Q: What does HSE06 give for the Se_{Te} defect in rhombohedral BiYLaTe (space group R3m) (1 in every 7 substituted)?
A: The N(E) within ~0.4 eV of EF is 0.375 states/eV per atom.

Q: What does rev-vdW-DF2 give for Mo substituting for Ta in Ta2Pd (space group Fmmm) (1 in 18)?
A: The N(E) within ~0.4 eV of EF is 0.734 states/eV per atom.

Task: estimate the PBEsol result for the Ni_{Ta} defect in tetragonal ditantalum silicide (space group I4/mcm) (1 in every 16 substituted).
Answer: N(E) within ~0.4 eV of EF 0.578 states/eV per atom

Q: What does r²SCAN give for Ga substituting for Ge (site 1 of 2) in SrMgRh2Ge2 (space group P4mm) (1 in 8)?
A: The N(E) within ~0.4 eV of EF is 0.375 states/eV per atom.

Q: What does r²SCAN give for a neutral Co vacancy in RuCo2Ni (space group P4/mmm) (32-atom cell)?
A: The N(E) within ~0.4 eV of EF is 0.881 states/eV per atom, the spin polarization near the Fermi level is -34.12 %, the net magnetic moment of the simulation cell (spin only) is 46.64 Bohr magnetons and the largest atomic spin magnetic moment is 2.095 Bohr magnetons.

Task: estimate the optPBE-vdW result for PdCu4Au2 (space group P-4m2).
Answer: N(E) within ~0.4 eV of EF 0.282 states/eV per atom

Task: estimate the PBEsol result for the Mo_{W} defect in trigonal tungsten monohydride (space group P-3m1) (1 in every 18 substituted).
Answer: N(E) within ~0.4 eV of EF 0.372 states/eV per atom

Task: estimate the PBEsol result for hexagonal Ga₁₂AuCu₁₁Mn₁₂ (space group P-62m).
Answer: N(E) within ~0.4 eV of EF 0.579 states/eV per atom, spin polarization near the Fermi level -31.54 % and largest atomic spin magnetic moment 2.990 Bohr magnetons

Task: estimate the PBEsol result for Nb2Sn (space group I4/mmm).
Answer: N(E) within ~0.4 eV of EF 0.557 states/eV per atom

Q: What does HSE06 give for tetragonal GaCa₅Ge₂ (space group I4/mcm) (remark: doubtful: the average over energy may be far from the value at the Fermi level itself, and can even change the other way)?
A: The N(E) within ~0.4 eV of EF is 0.492 states/eV per atom.

Q: What does BEEF-vdW give for Ta2Ru5Co (space group P4/mmm)?
A: The N(E) within ~0.4 eV of EF is 1.168 states/eV per atom.

Task: estimate the HSE06 result for the Cu_{Zn} defect in cubic Zn₆Ru (space group Fm-3m) (1 in every 24 substituted).
Answer: N(E) within ~0.4 eV of EF 0.282 states/eV per atom

Task: estimate the r²SCAN result for the Ti_{Cu} defect in triclinic cupric tungstate (1 in every 4 substituted) (remark: not the ground state).
Answer: N(E) within ~0.4 eV of EF 0.204 states/eV per atom, spin polarization near the Fermi level -89.18 %, net magnetic moment of the simulation cell (spin only) 1 Bohr magnetons and largest atomic spin magnetic moment 0.355 Bohr magnetons

Q: What does PBEsol give for the Au_{Pd} defect (next to 6 Pd, 1 Pt and 5 Sb) in monoclinic Pd₃PtSb (space group C2/m) (1 in every 18 substituted)?
A: The N(E) within ~0.4 eV of EF is 0.652 states/eV per atom.

Task: estimate the PBEsol result for monoclinic SnAg₅Se₆ (space group C2/m).
Answer: N(E) within ~0.4 eV of EF 0.422 states/eV per atom, Voigt–Reuss–Hill shear modulus 20.42 GPa, aggregate Young's modulus Y (VRH) 55.39 GPa, νH 0.356, polycrystalline longitudinal sound velocity 3.472 km/s and shear sound speed (polycrystalline) 1.642 km/s

Q: What does PBEsol give for the La_{Y} defect in tetragonal AlYGe (space group I4/mmm) (1 in every 10 substituted)?
A: The N(E) within ~0.4 eV of EF is 0.431 states/eV per atom.

Q: What does optB86b-vdW give for Bi substituting for Ti (11-fold site) in Ti2Sn (space group P63/mmc) (1 in 24)?
A: The N(E) within ~0.4 eV of EF is 0.995 states/eV per atom.

Q: What does r2SCAN+D3(BJ)-ATM give for orthorhombic Al₃Au₂IrZrHf₂ (space group Amm2)?
A: The N(E) within ~0.4 eV of EF is 0.480 states/eV per atom.

Q: What does PBEsol give for a neutral Ti interstitial in Ba3Ti2InO9 (space group P-3m1) (30-atom cell)?
A: The N(E) within ~0.4 eV of EF is 0.046 states/eV per atom, the net magnetic moment of the simulation cell (spin only) is 0.000 Bohr magnetons and the largest atomic spin magnetic moment is 0.000 Bohr magnetons.

Q: What does r2SCAN+SOC give for Pd substituting for Cu in Nb2CuAl3 (space group P63/mmc) (25% Pd)?
A: The N(E) within ~0.4 eV of EF is 0.345 states/eV per atom.

Task: estimate the SCAN+rVV10 result for rhombohedral Ga₃Rh₄Sc (space group R-3m).
Answer: N(E) within ~0.4 eV of EF 0.311 states/eV per atom

Q: What does PBEsol give for Pb substituting for Ge in YFeGe (space group I4/mmm) (1 in 10)?
A: The N(E) within ~0.4 eV of EF is 0.702 states/eV per atom, the spin polarization near the Fermi level is -16.60 %, the net magnetic moment of the simulation cell (spin only) is 2.315 Bohr magnetons and the largest atomic spin magnetic moment is 0.389 Bohr magnetons.

Task: estimate the rVV10 result for the Zrᵢ⁰ defect in orthorhombic ordered ZrBr₂.₅Cl₀.₅ (space group Amm2) (32 atoms/cell).
Answer: N(E) within ~0.4 eV of EF 0.571 states/eV per atom

Task: estimate the MS-PBEl result for the V_{N}⁰ defect (site 1 of 2) in trigonal WTaN (space group P31m) (27 atoms/cell).
Answer: N(E) within ~0.4 eV of EF 0.487 states/eV per atom